{"formula": "the gas-phase dissociation AlH(AsH3) → AlH + AsH3", "xc": "B2GP-PLYP-D3(BJ)//ωB97X-D3(BJ)", "remark": "not checked against measurements; the neutral has a lower form", "bond dissociation energy at 0 K [eV]": 0.20}
{"formula": "reaction HfFCl2(g) → HfFCl(g) + Cl(g)", "xc": "ωB97M-V//ωB97X-D3(BJ)", "remark": "not checked against measurements", "bond dissociation energy at 0 K [eV]": 5.09}
{"formula": "the gas-phase dissociation SeO2(OH)2 → SeO(OH)2 + O", "xc": "CCSD(T)//ωB97X-D3(BJ)", "remark": "not checked against measurements", "bond dissociation energy at 0 K [eV]": 2.58}
{"formula": "IrF3(NH2) → IrF3 + NH2 (gas phase)", "xc": "CCSD(T)//ωB97X-D3(BJ)", "remark": "not checked against measurements", "bond dissociation energy at 0 K [eV]": 3.11}
{"formula": "gas-phase dissociation SiCl2(OiPr) → SiCl2 + OiPr", "xc": "B2GP-PLYP-D3(BJ)//ωB97X-D3(BJ)", "remark": "not checked against measurements", "bond dissociation energy at 0 K [eV]": 3.22}
{"formula": "gas-phase dissociation ScCl2(NHMe) → ScCl2 + NHMe", "xc": "B2GP-PLYP-D3(BJ)//ωB97X-D3(BJ)", "remark": "not checked against measurements", "bond dissociation energy at 0 K [eV]": 4.29}
{"formula": "AlF3(CO) → AlF3 + CO (gas phase)", "xc": "CCSD(T)//ωB97X-D3(BJ)", "remark": "not checked against measurements", "bond dissociation energy at 0 K [eV]": 0.58}
{"formula": "gas-phase dissociation PdCp → Pd + Cp", "xc": "ωB97M-V//ωB97X-D3(BJ)", "remark": "not checked against measurements; a structure keeps a stray imaginary mode", "bond dissociation energy at 0 K [eV]": 1.72}
{"formula": "Nb(SH)5 → Nb(SH)4 + SH (gas phase)", "xc": "ωB97M-V//ωB97X-D3(BJ)", "remark": "not checked against measurements", "bond dissociation energy at 0 K [eV]": 1.84}
{"formula": "gas-phase dissociation ZrMe → Zr + CH3", "xc": "CCSD(T)//ωB97X-D3(BJ)", "remark": "not checked against measurements; a ground state's spin is unsure; spin-contaminated; an atom's spin-orbit lowering may be too small", "bond dissociation energy at 0 K [eV]": 2.57}
{"formula": "reaction FeI(CO)4(g) → Fe(CO)4(g) + I(g)", "xc": "PBE0-D3(BJ)//ωB97X-D3(BJ)", "remark": "not checked against measurements; a ground state's spin is unsure", "bond dissociation energy at 0 K [eV]": 2.21}
{"formula": "the gas-phase dissociation Hf(NH2)2(NMe2)2 → Hf(NH2)2(NMe2) + NMe2", "xc": "r2SCAN-D4//ωB97X-D3(BJ)", "remark": "not checked against measurements", "bond dissociation energy at 0 K [eV]": 3.79}
{"formula": "gas-phase dissociation SiMe2(NH2)2 → SiMe2(NH2) + NH2", "xc": "ωB97M-V//ωB97X-D3(BJ)", "remark": "not checked against measurements", "bond dissociation energy at 0 K [eV]": 4.75}
{"formula": "gas-phase dissociation Ni(CNMe) → Ni + CNMe", "case": "CNMe: methyl isocyanide", "xc": "CCSD(T)//ωB97X-D3(BJ)", "remark": "not checked against measurements; some of this molecule's thresholds have a large triples correction", "bond dissociation energy at 0 K [eV]": 2.00}
{"formula": "reaction SnF3Cl(g) → SnF2Cl(g) + F(g)", "xc": "ωB97M-V//ωB97X-D3(BJ)", "remark": "not checked against measurements", "bond dissociation energy at 0 K [eV]": 4.56}
{"formula": "reaction CFCl(g) → CCl(g) + F(g)", "xc": "ωB97M-V//ωB97X-D3(BJ)", "remark": "not checked against measurements", "bond dissociation energy at 0 K [eV]": 5.02}
{"formula": "gas-phase dissociation CoCp(C2H4)2 → Co(C2H4)2 + Cp", "xc": "ωB97M-V//ωB97X-D3(BJ)", "remark": "not checked against measurements; the double hybrid and the other functionals disagree; spin-contaminated", "bond dissociation energy at 0 K [eV]": 2.73}
{"formula": "reaction SiCl2(OH2)(g) → SiCl(OH2)(g) + Cl(g)", "xc": "PBE0-D3(BJ)//ωB97X-D3(BJ)", "remark": "not checked against measurements", "bond dissociation energy at 0 K [eV]": 4.40}
{"formula": "gas-phase dissociation InCl(OMe) → In(OMe) + Cl", "xc": "PBE0-D3(BJ)//ωB97X-D3(BJ)", "remark": "not checked against measurements", "bond dissociation energy at 0 K [eV]": 2.08}
{"formula": "the gas-phase dissociation IrCl(CO)2 → IrCl(CO) + CO", "xc": "CCSD(T)//ωB97X-D3(BJ)", "remark": "not checked against measurements; includes a large, rough spin-orbit shift", "bond dissociation energy at 0 K [eV]": 2.56}
{"formula": "reaction MoCl2Br(g) → MoCl2(g) + Br(g)", "xc": "PBE0-D3(BJ)//ωB97X-D3(BJ)", "remark": "not checked against measurements", "bond dissociation energy at 0 K [eV]": 3.35}
{"formula": "gas-phase dissociation GeMe(OH)3 → GeMe(OH)2 + OH", "xc": "B2GP-PLYP-D3(BJ)//ωB97X-D3(BJ)", "remark": "not checked against measurements", "bond dissociation energy at 0 K [eV]": 4.56}
{"formula": "RhH(OAc)2 → RhH(OAc) + OAc (gas phase)", "xc": "ωB97M-V//ωB97X-D3(BJ)", "remark": "not checked against measurements", "bond dissociation energy at 0 K [eV]": 4.12}
{"formula": "the gas-phase dissociation GeH3Ph → GeH3 + Ph", "xc": "ωB97M-V//ωB97X-D3(BJ)", "remark": "not checked against measurements", "bond dissociation energy at 0 K [eV]": 3.71}